At the HSE06 level, Pb substituting for Pd in TiPdGe in P-62m (1 in 9) (remark: doubtful: it includes the strain energy of another functional's geometry) shows a substitutional energy of 3.89 eV.
According to GGA-PBEsol, C replacing N (CN) in BN in F-43m (1 in every 27 substituted) has a substitutional energy of 4.73 eV.
At the GGA-PBEsol level, Ta substituting for Ca in CaIn2Bi2 in P63/mmc (1 in 6) (remark: doubtful) shows a substitutional energy of 4.74 eV.
According to MS1, Ga replacing Ge (GaGe) (site 5 of 5) in Sn3Ge5SeTe7 in P1 (1 in every 10 substituted) (remark: doubtful: it includes the strain energy of another functional's geometry) has a substitutional energy of -0.25 eV.
According to r²SCAN, Sc replacing Mo (ScMo) in a sheet of MoWS4 (1 in every 6 substituted) (remark: doubtful) has a substitutional energy of 0.07 eV.
At the HSE06 level, Zn replacing Ga (ZnGa) in GaAu2PdSc4 in R-3m (1 in every 4 substituted) shows a substitutional energy of 0.43 eV.
At the r2SCAN-L level, Pt replacing Ag (PtAg) (site 3 of 4) in Ag7Pd3 in P-1 (1 in every 21 substituted) (remark: doubtful: it includes the strain energy of another functional's geometry) shows a substitutional energy of 0.02 eV.
At the GGA-PBEsol level, P replacing Ge (PGe) (site 5 of 5) in Ge13Si in R3 (1 in every 52 substituted) (remark: doubtful) shows a substitutional energy of 0.40 eV.
According to HSE06+D3(BJ), In replacing Hg (InHg) in HgAt2 in P42/nmc (1 in every 8 substituted) (remark: doubtful: it includes the strain energy of another functional's geometry) has a substitutional energy of 0.25 eV.
According to r2SCAN+rVV10, In substituting for Mg (site 2 of 2) in Mg2ZrFeRh4 in P4/mmm (1 in 8) (remark: doubtful: it includes the strain energy of another functional's geometry) has a substitutional energy of -0.33 eV.
At the rev-vdW-DF2 level, Ge substituting for B (site 2 of 2) in Ca4LuB3O10 in Cm (1 in 6) (remark: doubtful: it includes the strain energy of another functional's geometry) shows a substitutional energy of 5.09 eV.
At the r²SCAN level, Ba replacing Mg (BaMg) in cubic MgO2 (1 in every 16 substituted) shows a substitutional energy of 1.85 eV.
At the HSE06 level, Ge substituting for Mo in gamma-MoC in P-6m2 (1 in 18) shows a substitutional energy of 5.40 eV.
At the HSE06 level, Hf substituting for In in Mg2CuInSe4 in Cm (1 in 6) (remark: doubtful: it includes the strain energy of another functional's geometry) shows a substitutional energy of -0.29 eV.
According to PET-OMAD-S (machine-learned potential), In substituting for Al (next to 8 Al and 4 Cu) in CuAl7 in Cm (1 in 42) has a substitutional energy of 0.56 eV.
According to MACE-MPA-0 (machine-learned potential), Si replacing As (SiAs) in Pd5ScAs in P4/mmm (1 in every 4 substituted) has a substitutional energy of -0.70 eV.
At the HSE06 level, In replacing Ga (InGa) in GaHf2C in P63/mmc (1 in every 8 substituted) shows a substitutional energy of 0.29 eV.
At the optB86b-vdW level, S replacing Se (SSe) (next to 3 Pd) in Pd2PtTe4Se2 in Cm (1 in every 6 substituted) (remark: doubtful: it includes the strain energy of another functional's geometry) shows a substitutional energy of 0.04 eV.
According to r²SCAN, Au substituting for Ga (4-fold site) in Sr2ZnGa3Al4 in P-4m2 (1 in 12) has a substitutional energy of -0.65 eV.
At the GAM level, Sc replacing Zr (ScZr) in ZrPbO3 in Imma (1 in every 6 substituted) (remark: doubtful: it includes the strain energy of another functional's geometry) shows a substitutional energy of 1.91 eV.
According to HSE06, Pt substituting for Ge in beta-Ge3N4 in P63/m (1 in 12) has a substitutional energy of 5.39 eV.
According to revTPSS, Hf replacing Sc (HfSc) in AlInSc2N4 in Cmmm (1 in every 8 substituted) (remark: doubtful: it includes the strain energy of another functional's geometry) has a substitutional energy of 0.32 eV.
According to SevenNet-l3i5 (machine-learned potential), Ga replacing Fe (GaFe) in Ni2Fe2Mn in R-3m (1 in every 14 substituted) has a substitutional energy of -0.38 eV.
According to GGA-PBEsol, Cd replacing Ag (Cd_Ag) in VAg3S3Se in R3m (1 in every 12 substituted) has a substitutional energy of -0.22 eV.